With r²SCAN+rVV10, we obtain for the reaction O-H* + MoO2Cl2 → O-MoO2Cl* + HCl at a full inhibitor layer of tris(dimethylamino)(methyl)silane (bound by SiMe(NMe2)3 + H* → SiC5H15N2* + C2H7N; 1.4 per nm²), less one molecule per cell, on a-SiO₂ (4.1 OH/nm²) (1.45 nm² cell) (remark: not checked against measurements; one patch of a glass that a learned potential made; the slab has a lower form) a transition-state energy (relative to the separated reactants) of -0.18 eV, an activation barrier (from the adsorbed state) of 0.73 eV, a reaction energy (from the separated reactants to the adsorbed products) of -0.65 eV and a reaction energy (from the separated reactants to the separated products) of -0.10 eV.

Calculations on the gas-phase dissociation Mo(NtBu)2Cl⁻ → Mo(NtBu)2 + Cl⁻ with ωB97M-V//ωB97X-D3(BJ) (remark: not checked against measurements; a ground state's spin is unsure) yield a dissociation energy at 0 K of 2.93 eV.

With DFT-LDA, we obtain for Y-doped rutile TiO₂ with 2 Y replacing Ti and 1 O vacancy per 8 formula units (lowest arrangement found, (101) film clamped to the lattice of IrO2, space group P1, the ideal rutile cell's axes) (remark: not checked against measurements; the rutile cell is partly reconstructed) a lattice constant a of 4.616 Å, a lattice constant b of 4.447 Å, a lattice constant c of 3.179 Å, a volume per formula unit of 32.33 Å³ and a largest deviation of a cell angle from 90° of 6.9 degrees.

With rev-vdW-DF2//r²SCAN+rVV10, we obtain for the reaction Mg(acac)2* + 2 H* (on O) → Mg vacancy holding 2 H + Mg(acac)2(g) at a top Mg atom (originally bonded to 5 O) on clean MgO(100) (1.41 nm² cell) (remark: not checked against measurements; a state may be metastable; crowded by its periodic images) a desorption energy of the etch product of 2.17 eV.